{"compound": "HfTiC2", "space_group": "Pmmn", "system": "(100) surface, 9.5 Å film", "method": "r2SCAN meta-GGA", "vacuum work function [eV]": 3.5}
{"compound": "rhombohedral Ag₄Mn₃Te₈", "space_group": "R3̄m, #166", "system": "Mn-site Cr, substitution level 1/6", "method": "DFT (PBEsol)", "DOS within ~0.4 eV of EF [states/eV per atom]": 0.552, "spin polarisation of the electronic states near the Fermi level [%]": 11.03, "total magnetization of the cell [μ_B]": 19.1, "largest local magnetic moment (spin contribution) [μ_B]": 3.393}
{"compound": "tetragonal AgCd₂AlO₄", "space_group": "I4̄2m, #121", "system": "(100) slab, 12.6 Å thin film", "method": "MACE-MPA-0 (machine-learned potential)", "E_surf [J/m^2]": 1.0}
{"compound": "CaY3", "space_group": "P-6m2", "system": "Zr substituting for Y (next to 12 Y), 1 in 27", "method": "DFT (PBEsol)", "ΔE_sub [eV]": 0.3}
{"compound": "tetragonal Al₅P₄Sb", "space_group": "I4̄, #82", "system": "(100) slab, 17.7 Å thin film", "method": "DFT (PBEsol)", "theoretical min. direct gap [eV]": 1.030}
{"compound": "monoclinic Mg₂NiBr₆", "space_group": "C2/m, #12", "system": "nanosheet, layer count 1", "method": "r2SCAN+rVV10", "VBM depth below vacuum [eV]": 7.0}
{"compound": "hexagonal Ti₄SiC₂Sb", "space_group": "P6̄m2, #187", "method": "HSE12", "theoretical E_gap [eV]": 0.0}
{"compound": "Mg3PtGa3Ge2", "space_group": "P-62m", "method": "MACE-MPA-0 (machine-learned potential)", "formation energy [eV atom⁻¹]": -0.4}
{"compound": "orthorhombic Rb₂TiF₅", "space_group": "Immm, #71", "system": "(010) slab, 15.8 Å thin film", "method": "SCAN+rVV10", "DOS within ~0.2 eV of EF [states/eV per atom]": 0.126, "spin polarisation of the electronic states near the Fermi level [%]": 99.97, "largest local magnetic moment (spin contribution) [μ_B]": 1.002}
{"compound": "cubic MnRuNiGa", "space_group": "F4̄3m, #216", "system": "(110) slab, 8.3 Å thin film", "method": "HSE06 hybrid DFT", "vacuum work function [eV]": 4.3}
{"compound": "monoclinic Ti₄Mo", "space_group": "P2₁/m, #11", "method": "DFT (PBEsol)", "bulk modulus [GPa]": 136}
{"compound": "rhombohedral CaLa₂P", "space_group": "R3̄m, #166", "system": "(112̄0) slab, 8.0 Å thin film", "method": "r2SCAN meta-GGA", "theoretical E_gap [eV]": 0.0}
{"compound": "Sc6Sn2O", "space_group": "Fm-3m", "system": "(111) surface, 20.5 Å film", "method": "HSE06 hybrid DFT", "vacuum work function [eV]": 3.9}
{"compound": "cubic ScHfPtPd", "space_group": "F4̄3m, #216", "system": "neutral Pt on the Hf site, supercell of 32 atoms", "method": "r2SCAN meta-GGA", "DOS within ~0.4 eV of EF [states/eV per atom]": 0.586}
{"compound": "ZnGeN2", "space_group": "I-42d", "system": "(110) surface, 4.8 Å film", "method": "DFT (PBEsol)", "E_surf [J/m^2]": 1.9}
{"compound": "rhombohedral Pt₆Ga₈Si", "space_group": "R3̄, #148", "system": "(101̄1) slab, 11.7 Å thin film", "method": "MS0", "theoretical E_gap [eV]": 0.0}
{"compound": "tetragonal LuBi₂O₄I", "space_group": "P4/mmm, #123", "system": "Lu-site Yb, substitution level 1/4", "method": "HSE06 hybrid DFT", "remark": "4f levels left out", "theoretical largest gap near EF [eV]": 2.285, "theoretical E_LUMO − E_HOMO [eV]": 0.000}
{"compound": "hexagonal Hf₂Ni₁₂P₇", "space_group": "P6̄, #174", "system": "Hf-site Ta (15-fold site), substitution level 1/4", "method": "r2SCAN+SOC", "ΔE_sub [eV]": 1.6}
{"compound": "monoclinic LaPd₆Cu₆", "space_group": "C2/m, #12", "system": "neutral Pd vacancy (site 3 of 3), 26-atom host supercell, chemical potentials taken from the elemental phases", "method": "HSE06 hybrid DFT", "remark": "doubtful: it includes the strain energy of another functional's geometry", "defect formation enthalpy ΔHf [eV]": 1.7}
{"compound": "monoclinic LaBi₃In₄O₁₂", "space_group": "Pm, #6", "method": "SevenNet-0 (machine-learned potential)", "max. Γ phonon freq. (computed cell) [cm-1]": 529.3, "formation energy referenced to the Pnma phases of LaInO₃ and BiInO₃ [meV per atom]": 5.898}
{"compound": "monoclinic gadolinium niobate", "method": "BEEF-vdW", "largest local magnetic moment (spin contribution) [μ_B]": 6.759}
{"compound": "orthorhombic Ag₅In₂Sn", "space_group": "Pmmm, #47", "method": "DFT-LDA", "remark": "doubtful: the k-mesh, or the interpolation on it, may be too coarse", "DOS within ~0.4 eV of EF [states/eV per atom]": 0.332}
{"compound": "monoclinic HfNbTi₂C₄", "space_group": "Cm, #8", "method": "HSE06 hybrid DFT", "remark": "doubtful: it includes the strain energy of another functional's geometry", "formation energy [eV atom⁻¹]": -0.9}
{"compound": "La2YBiTe2", "space_group": "C2", "method": "r2SCAN meta-GGA", "volume per atom [A^3/atom]": 33}